Computed values

1. fluorine-on-oxygen substitutional defect in amorphous indium-gallium-zinc oxide (In:Ga:Zn molar ratio of 3:2:1), at an O site originally bonded to Ga at 1.91 Å, In at 2.17 Å, In at 2.21 Å, Zn at 2.24 Å: r2SCAN (remark: a learned potential made the glass; not checked against measurements; one site in one model) reaction energy of filling the O vacancy (negative if favourable) (from ½F2, charge 0 when empty and +1 when filled, Fermi level at the conduction band minimum) -5.29 eV, reaction energy of filling the O vacancy (negative if favourable) (from ½F2, charge +2 when empty and +1 when filled, Fermi level at the conduction band minimum) -4.02 eV
2. N on O's site in amorphous InGaZnO4 of low density (4.75 g/cm³), at an O site originally bonded to Ga at 1.83 Å, In at 2.10 Å, In at 2.21 Å: r2SCAN (remark: a learned potential made the glass; not checked against measurements, and a related check on crystals missed; one site in one model) reaction energy of filling the O vacancy (negative if favourable) (from ½N2, charge 0 when empty and -1 when filled, Fermi level at the conduction band minimum) 1.06 eV, reaction energy of filling the O vacancy (negative if favourable) (from ½N2, charge +2 when empty and -1 when filled, Fermi level at the conduction band minimum) -0.20 eV
3. substitutional F at the O site in amorphous In2O3, at an O site originally bonded to In at 2.05 Å, In at 2.11 Å, In at 2.20 Å, In at 2.23 Å: HISS (remark: a learned potential made the glass; not checked against measurements; one site in one model) reaction energy of filling the O vacancy (negative if favourable) (from ½F2, charge 0 when empty and +1 when filled, Fermi level at the conduction band minimum) -4.94 eV, reaction energy of filling the O vacancy (negative if favourable) (from ½F2, charge +2 when empty and +1 when filled, Fermi level at the conduction band minimum) -5.31 eV
4. N on O's site in amorphous Ga-Zn oxide (Ga:Zn = 1:5), at an O site originally bonded to Zn at 1.88 Å, Zn at 1.90 Å, Ga at 1.98 Å: HSE06 (remark: a learned potential made the glass; not checked against measurements, and a related check on crystals missed; one site in one model; includes a lasting rearrangement of the glass) reaction energy of filling the O vacancy (negative if favourable) (from ½N2, charge 0 when empty and -1 when filled, Fermi level at the conduction band minimum) 1.19 eV, reaction energy of filling the O vacancy (negative if favourable) (from ½N2, charge +2 when empty and -1 when filled, Fermi level at the conduction band minimum) 0.48 eV
5. F on O's site in amorphous In-Zn oxide (In:Zn = 1:1), at an O site originally bonded to Zn at 1.97 Å, Zn at 1.98 Å, Zn at 2.02 Å, In at 2.21 Å: r2SCAN (remark: a learned potential made the glass; not checked against measurements; one site in one model) reaction energy of filling the O vacancy (negative if favourable) (from ½F2, charge 0 when empty and +1 when filled, Fermi level at the conduction band minimum) -5.59 eV, reaction energy of filling the O vacancy (negative if favourable) (from ½F2, charge +2 when empty and +1 when filled, Fermi level at the conduction band minimum) -4.38 eV
6. nitrogen incorporated in place of oxygen in an amorphous In-Zn-O network (In-to-Zn ratio of 1 to 2), at an O site originally bonded to In at 2.11 Å, In at 2.13 Å, In at 2.26 Å, In at 2.32 Å: HSE06 (remark: a learned potential made the glass; not checked against measurements, and a related check on crystals missed; one site in one model) reaction energy of filling the O vacancy (negative if favourable) (from ½N2, charge 0 when empty and -1 when filled, Fermi level at the conduction band minimum) 0.78 eV, reaction energy of filling the O vacancy (negative if favourable) (from ½N2, charge +2 when empty and -1 when filled, Fermi level at the conduction band minimum) 0.42 eV
7. substitutional Cl at the O site in amorphous Ga2O3, at an O site originally bonded to Ga at 1.83 Å, Ga at 1.91 Å, Ga at 1.92 Å: HSE06 (remark: a learned potential made the glass; not checked against measurements; one site in one model) reaction energy of filling the O vacancy (negative if favourable) (from ½Cl2, charge 0 when empty and +1 when filled, Fermi level at the conduction band minimum) -0.94 eV, reaction energy of filling the O vacancy (negative if favourable) (from ½Cl2, charge +2 when empty and +1 when filled, Fermi level at the conduction band minimum) -2.29 eV
8. fluorine incorporated in place of oxygen in an amorphous Ga-Zn-O network (Ga-to-Zn ratio of 2 to 1), at an O site originally bonded to Ga at 1.89 Å, Ga at 1.93 Å, Ga at 1.96 Å: r2SCAN (remark: a learned potential made the glass; not checked against measurements; one site in one model) reaction energy of filling the O vacancy (negative if favourable) (from ½F2, charge 0 when empty and +1 when filled, Fermi level at the conduction band minimum) -5.10 eV, reaction energy of filling the O vacancy (negative if favourable) (from ½F2, charge +2 when empty and +1 when filled, Fermi level at the conduction band minimum) -4.27 eV
9. F on O's site in amorphous In-Ga-Zn oxide (In:Ga:Zn = 1:3:2), at an O site originally bonded to Ga at 1.86 Å, Ga at 1.89 Å, In at 2.19 Å: HSE06 (relaxed in HSE06) (remark: a learned potential made the glass; not checked against measurements; one site in one model) reaction energy of filling the O vacancy (negative if favourable) (from ½F2, charge 0 when empty and +1 when filled, Fermi level at the conduction band minimum) -4.21 eV, reaction energy of filling the O vacancy (negative if favourable) (from ½F2, charge +2 when empty and +1 when filled, Fermi level at the conduction band minimum) -5.20 eV
10. F on O's site in amorphous Ga-Zn oxide (Ga:Zn = 1:1), at an O site originally bonded to Ga at 1.89 Å, Zn at 1.94 Å, Zn at 1.97 Å, Zn at 2.05 Å: HSE06 (remark: a learned potential made the glass; not checked against measurements; one site in one model; includes a lasting rearrangement of the glass) reaction energy of filling the O vacancy (negative if favourable) (from ½F2, charge 0 when empty and +1 when filled, Fermi level at the conduction band minimum) -3.57 eV, reaction energy of filling the O vacancy (negative if favourable) (from ½F2, charge +2 when empty and +1 when filled, Fermi level at the conduction band minimum) -5.43 eV
11. fluorine incorporated in place of oxygen in an amorphous In-Ga-O network (In-to-Ga ratio of 1 to 5), at an O site originally bonded to Ga at 1.84 Å, Ga at 1.84 Å, Ga at 1.92 Å: HSE06 (remark: a learned potential made the glass; not checked against measurements; one site in one model) reaction energy of filling the O vacancy (negative if favourable) (from ½F2, charge 0 when empty and +1 when filled, Fermi level at the conduction band minimum) -3.41 eV, reaction energy of filling the O vacancy (negative if favourable) (from ½F2, charge +2 when empty and +1 when filled, Fermi level at the conduction band minimum) -5.15 eV
12. nitrogen incorporated in place of oxygen in an amorphous In-Ga-O network (In-to-Ga ratio of 1 to 1), at an O site originally bonded to Ga at 1.84 Å, Ga at 1.85 Å, In at 2.18 Å: HSE06 (remark: a learned potential made the glass; not checked against measurements, and a related check on crystals missed; one site in one model) reaction energy of filling the O vacancy (negative if favourable) (from ½N2, charge 0 when empty and -1 when filled, Fermi level at the conduction band minimum) -0.12 eV, reaction energy of filling the O vacancy (negative if favourable) (from ½N2, charge +2 when empty and -1 when filled, Fermi level at the conduction band minimum) -0.84 eV
13. chlorine incorporated in place of oxygen in an amorphous In-Zn-O network (In-to-Zn ratio of 1 to 5), at an O site originally bonded to Zn at 1.98 Å, Zn at 2.01 Å, In at 2.16 Å, In at 2.23 Å: HSE06 (relaxed in HSE06) (remark: a learned potential made the glass; not checked against measurements; one site in one model) reaction energy of filling the O vacancy (negative if favourable) (from ½Cl2, charge 0 when empty and +1 when filled, Fermi level at the conduction band minimum) -2.32 eV, reaction energy of filling the O vacancy (negative if favourable) (from ½Cl2, charge +2 when empty and +1 when filled, Fermi level at the conduction band minimum) -2.45 eV
14. nitrogen-on-oxygen substitutional defect in amorphous indium-gallium-zinc oxide (In:Ga:Zn molar ratio of 5:1:6), at an O site originally bonded to In at 2.14 Å, In at 2.20 Å, In at 2.21 Å: r2SCAN (remark: a learned potential made the glass; not checked against measurements, and a related check on crystals missed; one site in one model) reaction energy of filling the O vacancy (negative if favourable) (from ½N2, charge 0 when empty and -1 when filled, Fermi level at the conduction band minimum) 1.55 eV, reaction energy of filling the O vacancy (negative if favourable) (from ½N2, charge +2 when empty and -1 when filled, Fermi level at the conduction band minimum) 2.31 eV
15. F on O's site in amorphous In-Ga-Zn oxide (In:Ga:Zn = 2:1:1), at an O site originally bonded to Ga at 1.84 Å, Zn at 1.86 Å, In at 2.14 Å: DD-PBE0 (remark: a learned potential made the glass; not checked against measurements; one site in one model; includes a lasting rearrangement of the glass) reaction energy of filling the O vacancy (negative if favourable) (from ½F2, charge 0 when empty and +1 when filled, Fermi level at the conduction band minimum) -4.40 eV, reaction energy of filling the O vacancy (negative if favourable) (from ½F2, charge +2 when empty and +1 when filled, Fermi level at the conduction band minimum) -4.65 eV
16. N on O's site in amorphous In-Zn oxide (In:Zn = 2:1), at an O site originally bonded to In at 2.11 Å, In at 2.14 Å, In at 2.16 Å, Zn at 2.39 Å: DD-PBE0 (remark: a learned potential made the glass; not checked against measurements, and a related check on crystals missed; one site in one model) reaction energy of filling the O vacancy (negative if favourable) (from ½N2, charge 0 when empty and -1 when filled, Fermi level at the conduction band minimum) 1.27 eV, reaction energy of filling the O vacancy (negative if favourable) (from ½N2, charge +2 when empty and -1 when filled, Fermi level at the conduction band minimum) 2.66 eV
17. fluorine-on-oxygen substitutional defect in amorphous indium-gallium-zinc oxide (In:Ga:Zn molar ratio of 1:1:2), at an O site originally bonded to Ga at 1.83 Å, Zn at 1.95 Å, Zn at 1.97 Å, Zn at 2.05 Å: HISS (remark: a learned potential made the glass; not checked against measurements; one site in one model) reaction energy of filling the O vacancy (negative if favourable) (from ½F2, charge 0 when empty and +1 when filled, Fermi level at the conduction band minimum) -4.14 eV, reaction energy of filling the O vacancy (negative if favourable) (from ½F2, charge +2 when empty and +1 when filled, Fermi level at the conduction band minimum) -5.53 eV
18. F on O's site in amorphous In-Ga-Zn oxide (In:Ga:Zn = 1:1:4), at an O site originally bonded to Ga at 1.82 Å, Zn at 1.89 Å, Zn at 1.92 Å: r2SCAN (remark: a learned potential made the glass; not checked against measurements; one site in one model) reaction energy of filling the O vacancy (negative if favourable) (from ½F2, charge 0 when empty and +1 when filled, Fermi level at the conduction band minimum) -4.68 eV, reaction energy of filling the O vacancy (negative if favourable) (from ½F2, charge +2 when empty and +1 when filled, Fermi level at the conduction band minimum) -4.81 eV
19. fluorine-on-oxygen substitutional defect in amorphous indium-gallium-zinc oxide (In:Ga:Zn molar ratio of 5:1:3), at an O site originally bonded to Ga at 1.85 Å, Zn at 1.94 Å, Zn at 1.95 Å: DD-PBE0 (remark: a learned potential made the glass; not checked against measurements; one site in one model) reaction energy of filling the O vacancy (negative if favourable) (from ½F2, charge 0 when empty and +1 when filled, Fermi level at the conduction band minimum) -4.22 eV, reaction energy of filling the O vacancy (negative if favourable) (from ½F2, charge +2 when empty and +1 when filled, Fermi level at the conduction band minimum) -4.61 eV
20. fluorine-on-oxygen substitutional defect in amorphous indium-gallium-zinc oxide (In:Ga:Zn molar ratio of 10:1:1), at an O site originally bonded to In at 2.11 Å, In at 2.18 Å, In at 2.20 Å, In at 2.44 Å: r2SCAN (remark: a learned potential made the glass; not checked against measurements; one site in one model) reaction energy of filling the O vacancy (negative if favourable) (from ½F2, charge 0 when empty and +1 when filled, Fermi level at the conduction band minimum) -5.27 eV, reaction energy of filling the O vacancy (negative if favourable) (from ½F2, charge +2 when empty and +1 when filled, Fermi level at the conduction band minimum) -4.36 eV
21. chlorine incorporated in place of oxygen in an amorphous In-Ga-O network (In-to-Ga ratio of 1 to 2), at an O site originally bonded to Ga at 1.79 Å, Ga at 1.83 Å: HISS (remark: a learned potential made the glass; not checked against measurements; one site in one model) reaction energy of filling the O vacancy (negative if favourable) (from ½Cl2, charge 0 when empty and +1 when filled, Fermi level at the conduction band minimum) -0.09 eV, reaction energy of filling the O vacancy (negative if favourable) (from ½Cl2, charge +2 when empty and +1 when filled, Fermi level at the conduction band minimum) -3.37 eV
22. fluorine incorporated in place of oxygen in an amorphous In-Ga-O network (In-to-Ga ratio of 2 to 1), at an O site originally bonded to In at 2.08 Å, In at 2.14 Å, In at 2.15 Å, In at 2.40 Å: HSE06 (remark: a learned potential made the glass; not checked against measurements; one site in one model) reaction energy of filling the O vacancy (negative if favourable) (from ½F2, charge 0 when empty and +1 when filled, Fermi level at the conduction band minimum) -4.79 eV, reaction energy of filling the O vacancy (negative if favourable) (from ½F2, charge +2 when empty and +1 when filled, Fermi level at the conduction band minimum) -4.45 eV
23. F on O's site in amorphous In-Ga-Zn oxide (In:Ga:Zn = 1:4:1), at an O site originally bonded to Ga at 1.81 Å, Ga at 1.87 Å, Zn at 1.94 Å: r2SCAN (remark: a learned potential made the glass; not checked against measurements; one site in one model) reaction energy of filling the O vacancy (negative if favourable) (from ½F2, charge 0 when empty and +1 when filled, Fermi level at the conduction band minimum) -4.22 eV, reaction energy of filling the O vacancy (negative if favourable) (from ½F2, charge +2 when empty and +1 when filled, Fermi level at the conduction band minimum) -4.48 eV
24. F on O's site in amorphous In-Ga oxide (In:Ga = 3:1), at an O site originally bonded to Ga at 1.89 Å, Ga at 1.98 Å, In at 2.15 Å, In at 2.45 Å: HISS (remark: a learned potential made the glass; not checked against measurements; one site in one model) reaction energy of filling the O vacancy (negative if favourable) (from ½F2, charge 0 when empty and +1 when filled, Fermi level at the conduction band minimum) -5.14 eV, reaction energy of filling the O vacancy (negative if favourable) (from ½F2, charge +2 when empty and +1 when filled, Fermi level at the conduction band minimum) -4.14 eV